DFT results

Cu7In8GeS16 in I-4 by r2SCANh → volume 22 Å^3/atom
V2PdO6 in P-1 by r2SCAN meta-GGA → volume 11 Å^3/atom
Heusler Pd2ZrAl in Fm-3m by r2SCAN meta-GGA → volume 17 Å^3/atom
orthorhombic lanthanum yttriate by HSEsol → volume 15 Å^3/atom